Computed values

* Ru [P63/mmc], Cl interstitial (Cl_i), alternative low-energy site, Cl coordinated by 4 Ru, 1.50 Å from the nearest ideal Ru position: DFT-r2SCAN shortest chlorine-ruthenium distance 2.05 angstrom